elementary step CH₂CH(CH₂)O* + O* → CH₂CH(CH)O* + OH* on Rh(100); rev-vdW-DF2 (remark: this method missed its lab check); reaction barrier referenced to the separately adsorbed reactants 1.09 eV
reaction Ir(cod)(Cp)* + O* → Ir(Cp)* + cyclo[CH(O)CH2CH2CHCHCH2CH2CH]* on Ir(100), cod: 1,5-cyclooctadiene; optB88-vdW//rev-vdW-DF2 (remark: the same calculation in rev-vdW-DF2 missed its lab check; the path may rise further; only an estimate, as no saddle converged); reaction barrier referenced to the separately adsorbed reactants 1.77 eV